First-principles data

1. SiH₂Cl₂(a) → SiH₂Cl(a) + Cl(a) on the Mo(111) facet: RPBE//rev-vdW-DF2 (remark: not checked against measurements) reaction energy with each species adsorbed separately -2.00 eV
2. SiCl₃CH₃(a) → SiCl₂CH₃(a) + Cl(a) on the W(110) facet: r²SCAN+rVV10//rev-vdW-DF2 (remark: not checked against measurements) reaction energy with each species adsorbed separately -2.62 eV